{"compound": "Ir3Rh", "system": "thin film exposing the (0001) face, t ≈ 11 Å, outermost Ir atoms replaced with Co", "method": "DFT (PBEsol)", "⟨dNN⟩ [Å]": 2.569, "vertical distance between the top and bottom atoms [Å]": 8.601, "minimum distance d_min from a substitution site to any atom in the rest of the slab [Å]": 2.515}
{"compound": "AlAsO4", "space_group": "Cmmm, No. 65", "system": "nitrogen substituting for oxygen (next to 2 Al and 1 As), 1 in every 32 substituted", "method": "r2SCAN0", "calculated largest Eg near the Fermi energy [eV]": 4.702, "calculated occupied-unoccupied gap [eV]": 4.702, "cell spin magnetic moment [μB]": 1, "largest local spin magnetic moment μ_spin [μB]": 0.695}
{"compound": "Y5N (11-20) surface", "space_group": "R-3m, No. 166", "system": "6.9 Å thick film", "method": "r2SCAN+SOC", "density of states within about 0.2 eV of the Fermi energy [states/eV per atom]": 1.397}
{"compound": "brannerite (UTi2O6)", "system": "bismuth substituting for titanium, 1 in every 8 substituted", "method": "r2SCAN meta-GGA", "remark": "doubtful", "density of states within about 0.4 eV of the Fermi energy [states/eV per atom]": 0.200, "spin polarization near the Fermi level [%]": 81.37}
{"compound": "Ni4CuAg2", "space_group": "Cmcm, No. 63", "method": "EAM (force field)", "mean atomic volume [Å3/atom]": 13.2}
{"compound": "Sr2FeAlO6", "space_group": "P4/mmm", "system": "neutral Sr vacancy, 40-atom cell", "method": "DFT (PBEsol)", "remark": "doubtful", "cell spin magnetic moment [μB]": 14.82}
{"compound": "Bi3SeS3 (010) surface", "space_group": "P2_1/m, No. 11", "system": "5.7 Å thick film", "method": "rev-vdW-DF2", "remark": "doubtful: it includes the strain energy of another functional's geometry", "surface energy γ [J/m^2]": 0.47}
{"compound": "ordered Hg2NI0.75Cl0.25", "space_group": "P-3m1, No. 164", "method": "r2SCAN meta-GGA", "E_form [eV per atom]": 0.13}
{"compound": "Th3P4-type La3Se4", "method": "OFR2", "density of states within about 0.4 eV of the Fermi energy [states/eV per atom]": 0.749}
{"compound": "InGa7N7As", "space_group": "Pm, No. 6", "system": "neutral missing nitrogen atom (site 3 of 7), 32-atom supercell, elemental reference states", "method": "r2SCAN+SOC", "remark": "doubtful: it includes the strain energy of another functional's geometry", "defect formation energy [eV]": 1.92}
{"compound": "InHBr (001) surface", "space_group": "C2/m, No. 12", "system": "17.9 Å thick film", "method": "MVS", "valence band maximum below the vacuum level [eV]": 5.33}
{"compound": "ordered Ga0.2Al0.8N", "space_group": "Immm, No. 71", "method": "DFT (PBEsol)", "bulk modulus B [GPa]": 257}
{"compound": "V8Ga2PbSi", "space_group": "I4/mmm", "method": "DFT (PBEsol)", "remark": "doubtful: two programs disagree under PBEsol", "absorption index k at 589 nm": 3.200}
{"compound": "ZrIrCoZn (110) surface", "space_group": "F-43m, No. 216", "system": "6.5 Å thick film", "method": "r2SCAN meta-GGA", "work function φ [eV]": 4.32}
{"compound": "RbAgS3", "space_group": "C2/c", "system": "(001) surface, 3.5 Å film", "method": "HSE06 hybrid DFT", "calculated band gap [eV]": 3.13}
{"compound": "K3Ta2PbO9", "space_group": "P-3m1, No. 164", "system": "neutral missing oxygen atom (next to 1 Pb and 1 Ta), 30-atom supercell, elemental reference states", "method": "mBEEF", "remark": "doubtful: it includes the strain energy of another functional's geometry", "defect formation energy [eV]": -0.31}
{"compound": "MnCo2", "space_group": "Cmcm", "method": "DFT (PBEsol)", "calculated band gap [eV]": 0.00}
{"compound": "In3Te2 (11-20) surface", "space_group": "R-3m, No. 166", "system": "6.5 Å thick film", "method": "vdW-DF3-opt1", "remark": "doubtful: it includes the strain energy of another functional's geometry", "surface energy γ [J/m^2]": 0.41}
{"compound": "Zr2V3W", "space_group": "R-3m, No. 166", "method": "HSE06 hybrid DFT", "elastic tensor component C33 [GPa]": 286.7, "elastic tensor component C44 [GPa]": 17.93, "Poisson's ratio νH in the Hill approximation": 0.412}
{"compound": "Cu4Zn3Al2 (10-10) surface", "space_group": "P-3m1, No. 164", "system": "10.8 Å thick film", "method": "r2SCAN meta-GGA", "work function φ [eV]": 4.53}
{"compound": "NiAuSn2", "space_group": "Pmmn", "system": "(100) surface, 7.7 Å film", "method": "HSE03", "remark": "doubtful: it includes the strain energy of another functional's geometry", "surface energy γ [J/m^2]": 0.70}
{"compound": "Ta5GaB2", "space_group": "Fmmm", "system": "N substituting for B, 1 in 8", "method": "HSE06 hybrid DFT", "remark": "doubtful: it includes the strain energy of another functional's geometry", "substitution energy [eV]": 0.87}
{"compound": "Ca2Al3Se6", "space_group": "C2/m", "method": "SG4", "calculated band gap [eV]": 0.00}
{"compound": "CaFe2Si2", "space_group": "I4/mmm, No. 139", "system": "neutral missing iron atom, 25-atom supercell, elemental reference states", "method": "HSE06 hybrid DFT", "remark": "doubtful: it includes the strain energy of another functional's geometry", "defect formation energy [eV]": 1.55}
{"compound": "ZrPd2Cu", "space_group": "Pmmn", "system": "Ti substituting for Zr, 1 in 8", "method": "r2SCAN+SOC", "density of states within about 0.4 eV of the Fermi energy [states/eV per atom]": 0.425}
{"compound": "Pt2CoCu4", "space_group": "C2/m", "method": "PET-OMat-S (machine-learned potential)", "mean atomic volume [Å3/atom]": 13.0}
{"compound": "Mg2SeI2", "space_group": "P-3m1, No. 164", "system": "two-dimensional structure, 2 layers thick", "method": "optB86b-vdW", "energy of cleavage [J/m^2]": 0.27}
{"compound": "Ni31Si12", "space_group": "P321, No. 150", "system": "neutral missing silicon atom (site 5 of 5), cell size N_atoms = 43", "method": "DFT-LDA", "density of states within about 0.4 eV of the Fermi energy [states/eV per atom]": 0.761}
{"compound": "CdGa2SnO6", "space_group": "C2/c, No. 15", "method": "r2SCAN-L", "remark": "doubtful", "hole effective mass (harmonic mean over directions) [m_e]": 3.077}
{"compound": "TiIrSi", "space_group": "Pnma, No. 62", "system": "tungsten substituting for titanium, 1 in every 8 substituted", "method": "DFT (PBEsol)", "density of states within about 0.4 eV of the Fermi energy [states/eV per atom]": 0.584}
{"compound": "ScNi4Cd", "space_group": "F-43m, No. 216", "system": "cobalt substituting for nickel, 1 in every 16 substituted", "method": "r2SCAN meta-GGA", "substitution energy [eV]": 0.49}
{"compound": "Sc6Cu2O", "space_group": "P2_1/c, No. 14", "method": "r2SCAN meta-GGA", "lattice parameter along the a axis [Å]": 6.026, "cell parameter along the b axis [Å]": 6.213, "unit cell dimension c [Å]": 10.57}